compound & symmetry & case & experiment & functional & remark & computed band gap [eV] \\
\hline
InPu & P4/mmm & - & - & PBEsol+SOC & - & 0.0 \\
Pt$_2$Se$_3$Te$_3$Zr & P3m1 & - & - & r²SCAN+rVV10 & - & 0.0 \\
CaO$_3$Pt & P6$_3$22 & - & - & PBEsol & - & 2.0 \\
Au$_3$Ca$_2$Ga$_4$Ni & P$\bar{4}$m2 & under biaxial strain of +3.6% in the (100) plane, other dimensions fixed & - & r²SCAN+rVV10 & - & 0.0 \\
Sc2IrCo & I41/amd & - & - & optPBE-vdW & - & 0.0 \\
Au$_8$GaZn$_2$ & C2/m & - & - & r²SCAN+SOC & - & 0.0 \\
Al$_2$GaInN$_4$ & C2/m & - & - & DD-PBE0 & - & 3.3 \\
S$_7$Sn$_2$Zn$_5$ & R3m & - & - & r²SCAN+rVV10 & doubtful: the gap is so narrow that the bands may be crossed or inverted & 0.1 \\
HfN$_4$VZr$_2$ & Cm & - & - & HISS & - & 0.0 \\
Zn4N & Pm-3m & - & - & HSE06 & - & 0.0 \\
Fe$_5$NiPt$_4$ & P4/mmm & uniaxial strain ∥ [001]: +1.5%, transverse dimensions constant & - & HSE06 & - & 0.0 \\
AlAs$_4$In$_4$P & Imm2 & - & - & TPSS & - & 0.3 \\
GeS$_3$Sn & - & isolated sheet, in-plane ε$_{xx}$ = ε$_{yy}$ = +1% & - & HSE06@PBE & - & 2.9 \\
As$_4$HgIn$_4$Se & R3m & - & - & SOGGA & - & 0.0 \\
rock-salt strontium monoxide & - & under biaxial strain of +3% in the (110) plane & unstrained SrO (Fm-3m): band gap 5.8 eV & r2SCAN & - & 3.6 \\
CdO$_7$Si$_2$Zr & C2 & uniaxial strain ∥ [100]: -4.5%, transverse dimensions constant & - & TPSS & - & 4.1 \\
C$_8$H$_6$Br$_4$ & P$\bar{1}$ & - & - & EV93 & - & 3.1 \\
In$_4$N$_3$P & R3m & - & - & PBEsol & - & 0.0 \\
GePb$_2$SSn$_2$Te$_4$ & Imm2 & under biaxial strain of -1% in the (001) plane & - & GLLB-SC & - & 0.9 \\
CdLa$_2$O$_6$Pt & R$\bar{3}$ & +1.2% axial strain in the [1$\bar{1}$00] direction & - & GW (G₀W₀@r²SCAN) & - & 3.4 \\
Ge$_3$O$_{12}$SiZn$_4$ & Cm & - & - & GW (G₀W₀@PBEsol) & - & 5.2 \\
InGa3SbAs3 & P1 & - & - & HSE06 & - & 0.6 \\
Al$_2$LaLuO$_6$ & P$\bar{3}$m1 & external pressure of 20 GPa & - & r2SCAN & - & 4.3 \\
Hf$_5$Mn$_4$Ru & P4/mmm & - & - & HSE06 & doubtful: it relaxed to a cell whose proportions differ from the given one's by over 8% & 0.0 \\
Ca$_2$CoO$_6$P & Fm$\bar{3}$m & - & - & PBEsol & - & 0.0 \\
AlBeIrZr & F$\bar{4}$3m & - & - & HSE06 & - & 0.8 \\
Al$_2$CaO$_6$Zr & R32 & - & - & HSE06 & - & 5.3 \\
CdMnO$_3$ & I4/mcm & - & - & optPBE-vdW & not the ground state & 0.0 \\
CaCu2Ga & R-3m & - & - & AM05 & - & 0.0 \\
AsSe$_2$ & C2/m & - & - & rev-vdW-DF2 & - & 0.5 \\
lead zirconate titanate 50/50 & Pmm2 & under biaxial strain of -1.5% in the (001) plane & - & PBE0 & - & 4.1 \\
AuGa$_3$Sc$_2$ & P3m1 & +5.4% shear deformation between [0001] and [11$\bar{2}$0] & - & HSE06 & - & 0.0 \\